crystal	space group	case	measured	method	remark	result
TaNbC2	R-3m	-	-	DFT (PBE)	-	volume 11 Å³/atom
LaYSc2O6	Pmn21	-	-	SevenNet-0 (machine-learned potential)	-	formation energy -3.6 eV/atom
rhombohedral boron nitride	-	sheet, 2 monolayers	-	vdW-DF2	doubtful	ionization energy 6.0 eV
ordered Ba0.5Sr0.5Hf0.5Zr0.5O3	Pmmm	-	-	r2SCAN meta-GGA	doubtful: it includes the strain energy of another functional's geometry	energy of mixing from BaSrHf2O6 and BaSrZr2O6 in the P4/mmm structure 0.205 meV/atom
ordered Cd0.2Hg0.8Se0.8Te0.2	Imm2	-	-	Stillinger-Weber (force field)	-	bulk modulus 49 GPa
YRe2GeC	Cmcm	-	-	PET-OMat-S (machine-learned potential)	-	formation energy -0.3 eV/atom
bcc gold	-	(111) surface, 13.1 Å thick film	Au (fcc, Fm-3m): work function = 5.31 eV ((111) face)	PBE+D3	-	work function 4.9 eV
CoNiSi4	R-3m	(11-20) surface, 7.5 Å thick film	-	DFT (PBEsol)	-	surface energy 1.8 J/m2
delafossite LaCuO2	-	-	-	PW91	-	calculated widest gap near the Fermi level 2.587 eV; calculated gap between filled and empty levels 2.587 eV
NbSiC2	R3m	point defect Al_Si, 14.3% Al substitution	-	DFT (PBEsol)	-	density of states within about 0.4 eV of the Fermi level 0.373 states/eV per atom
AlB2N3	P3m1	(11-20) surface, 8.2 Å thick film	-	DFT (PBEsol)	-	calculated band gap 2.3 eV
cubic boron antimonide	-	(110) surface, 5.5 Å thick film	-	DFT (PBEsol)	-	work function 5.1 eV
CuPt-ordered In0.5Al0.5P	R3m	(11-20) surface, 4.0 Å thick film	-	PBE+D3(BJ)	-	ionization energy 5.8 eV
Pb4SnSe5	I4/mmm	(100) surface, 8.8 Å thick film	-	r2SCAN meta-GGA	doubtful: it includes the strain energy of another functional's geometry	surface energy 0.3 J/m2
vanadium dioxide	Pnma	-	-	PBE+U	-	largest spin moment on one atom 1.141 μB
Li2FeP2S6	P312	Te substituting for S, 5.56% Te	-	DFT (PBEsol)	-	net spin moment of the cell 12 μB; largest spin moment on one atom 3.274 μB
Hf4CN3	Pm-3m	-	-	r2SCAN meta-GGA	doubtful: it includes the strain energy of another functional's geometry	formation energy -1.8 eV/atom
fluorite-type Al2Cu	Fm-3m	neutral Al-on-Cu antisite, 24-atom cell, Al-rich	-	PET-OMat-S (machine-learned potential)	-	formation energy 0.5 eV
ordered Ta0.5Nb0.5Sb	Imm2	(010) surface, 11.1 Å thick film	-	r2SCAN meta-GGA	-	calculated band gap 0.0 eV
ZnCdTe2	I-42d	(110) surface, 4.5 Å film	-	PBE0@PBE	-	calculated smallest direct gap 3.616 eV
4H-zinc sulfide	P63mc	point defect Al_Zn (site 1 of 2), 1 out of 16	undoped ZnS (4H, P63mc): band gap = 3.85 eV	DFT-LDA	-	calculated widest gap near the Fermi level 1.965 eV; calculated gap between filled and empty levels 0.000 eV
ordered Ge0.5Si0.5O2	C2221	(110) surface, 5.0 Å thick film	-	DFT (PBEsol)	-	electron affinity 4.3 eV
MnNiTe2	P-3m1	(10-10) surface, 6.9 Å thick film	-	MS2	doubtful	density of states within about 0.2 eV of the Fermi level 0.406 states/eV per atom; spin polarisation near the Fermi level 2.29 %; largest spin moment on one atom 3.716 μB
ZnGa2P2I2	-	sheet	-	optB88-vdW	-	calculated band gap 1.7 eV
wurtzite AlP	P63mc	(11-20) surface, 7.8 Å film	bulk AlP (zincblende, F-43m): band gap = 2.43 eV (300 K, indirect)	HSE06 hybrid DFT	-	calculated band gap 2.7 eV
InAlO3	Cm	-	-	PBE+D3(BJ)	doubtful	hole mass (harmonic mean over directions) 3.143 m_e
NbMoSe3S	P3m1	-	-	PBE+D3(BJ)	-	density of states within about 0.4 eV of the Fermi level 0.415 states/eV per atom
Si3GeC2O4	C2	-	-	optB88-vdW	doubtful: it includes the strain energy of another functional's geometry	energy of mixing from Ge2CO2 and Si2CO2 in the I-4m2 structure -2.206 meV/atom
copper chromium diselenide	R3m	(11-20) surface, 7.3 Å thick film	-	DFT (PBE)	-	calculated band gap 0.0 eV
Ag	Fm-3m	-	bulk modulus = 100.7 GPa (298 K, isothermal)	EAM (force field)	-	bulk modulus 104 GPa
ZrSn3Se8	P-3m1	sheet, 2 monolayers	-	HSEsol	-	calculated smallest direct gap 0.930 eV
Zr2Ti2NbN5	Immm	(010) surface, 8.8 Å thick film	-	r2SCAN meta-GGA	-	density of states within about 0.2 eV of the Fermi level 0.376 states/eV per atom